DFT results

NaHTe in No. 11; hybrid DFT (HSE06); mean atomic volume: 24.3 Å3/atom
AlB₅N₆ in No. 156, ε_biax = -3.6% in the (101̄0) plane; GW (G₀W₀@PBE); calculated direct gap E_g,dir: 6.600 eV
ScZr₈ in No. 191; r²SCAN+SOC; mean atomic volume: 23.1 Å3/atom
Mg₃Ag₂P₂S in No. 123, 8 GPa; DFT (r2SCAN); DOS near E_F (about ±0.2 eV): 0.369 states/eV per atom
WRu2Zn in Fm-3m; AM05; mean atomic volume: 13.7 Å3/atom
Ti₅Pd in No. 123, +0.8% axial strain in the [001] direction; vdW-DF3-opt2; calculated energy gap: 0.00 eV
Co3Ni in I4/mmm; PET-OMat-S (machine-learned potential); formation energy from the elements: 0.00 eV/atom
CsLaAs in Imm2; DFT (LDA); DOS near E_F (about ±0.2 eV): 0.792 states/eV per atom
NaAuSe2 in C2/m; DFT (LDA); calculated energy gap: 0.00 eV
IrPd₇ in No. 225; DFT-PBEsol; bulk modulus K: 227 GPa
FeCo₉Pd₂ in No. 156, with the lattice vectors of FeCo₉Ni₂; DFT-PBEsol; total magnetic moment per atom: 1.43 μB/atom
YSc₂Au₃ in No. 123; optB88-vdW; formation energy from the elements: -0.87 eV/atom
MgAg₂TeSe₄ in No. 74, Imma configuration, 62% heteroatomic pairs; PET-OMAD-S (machine-learned potential); total energy with respect to the Imma configuration with 46% unlike-atom pairs: 23.38 meV atom⁻¹
Ni₃O₈ in No. 148; DFT-PBEsol; total magnetic moment per atom: 0.32 μB/atom
Ti2MoN3 in Immm, at 3 GPa; DFT (r2SCAN); maximum first-shell N–neighbour separation r_max: 2.195 angstrom; volume change: -0.939 %
fcc Ar in Fm-3m, at 8 GPa; HSE06+D3; calculated direct gap E_g,dir: 11.28 eV; vs measured: Ar (fcc, Fm-3m) at ambient pressure: band gap = 14.2 eV
CaNbO₂ in No. 166; DFT (r2SCAN); DOS near E_F (about ±0.4 eV): 0.278 states/eV per atom
RbKCu2H4 in F-43m; hybrid DFT (HSE06); m_e*: 0.39 m0
LaZnGe in No. 194; hybrid DFT (HSE06); calculated energy gap: 0.00 eV
ordered Zr₀.₅Ti₀.₅O₂ in No. 12; DFT (LDA); mean atomic volume: 12.5 Å3/atom
ordered Mg₀.₅Zn₀.₅Co₂S₄ in No. 216, ε_biax = -1% in the (111) plane; hybrid DFT (HSE06); a: 9.618 angstrom; crystal density: 4.345 g/cm^3; average distance from each atom to its closest neighbor: 2.268 angstrom; shortest S–X distance (X in the first shell): 2.242 angstrom; maximum first-shell S–neighbour separation r_max: 2.373 angstrom; ε_zz (z normal to the (111) plane): 0.664 %
TaTcIrAl in No. 131; hybrid DFT (HSE06); DOS near E_F (about ±0.4 eV): 0.072 states/eV per atom
niobium monosulfide in No. 187, +2.25% equibiaxial strain in (0001), other strain components zero; hybrid DFT (HSE06); DOS near E_F (about ±0.2 eV): 0.553 states/eV per atom; average v_F: 6.389 10⁵ m/s; strain energy: 20.24 meV atom⁻¹; mean biaxial stress (tension positive): 8.913 GPa
RbYbSe₂ in No. 166; OFR2; mean atomic volume: 28.6 Å3/atom